Simulation summary

ordered ZnS0.5Se0.5 [P-4m2, tetragonal]
functional: DFT (PBEsol)
formation energy: -0.7 eV/atom

AgPd [Pmmn, orthorhombic], (2,2) superlattice
functional: DFT (PBE)
mean distance from Pd to its 12 nearest neighbours: 2.847 Å

GeScSbSe4, two-dimensional (2D) nanosheet, bilayer, parallel stacking, Se over Se
functional: PBE+D3(BJ)
remark: doubtful
work function: 4.9 eV

Pt (platinum)
functional: DFT (LDA)
density of states within about 0.4 eV of the Fermi level: 1.498 states/eV per atom
Drude plasma energy (mean over directions): 8.902 eV
resistivity times mean free path, ρλ (mean over directions): 3.441 10⁻¹⁶ Ω m²
experiment: plasma energy = 5.15 eV (fcc, optical)

MoTe2 (molybdenum ditelluride), two-dimensional (2D) nanosheet, 2L, θ = 180°, Te atop Mo
functional: hybrid DFT (HSE06)
computed smallest direct gap: 1.582 eV

Cd2Pb2SSeTe2 [Pm, monoclinic], (1,1) superlattice
functional: MACE-MPA-0 (machine-learned potential)
formation energy: -0.4 eV/atom

BaSrCa2N2Cl2 [R3m, rhombohedral], (1,1) superlattice
functional: DFT (PBE)
remark: doubtful
mean distance from Ba to its 3 nearest neighbours: 2.683 Å

ZnHgSTe [P3m1, trigonal]
functional: PBE+D3
remark: doubtful: it includes the strain energy of another functional's geometry
formation energy: -0.4 eV/atom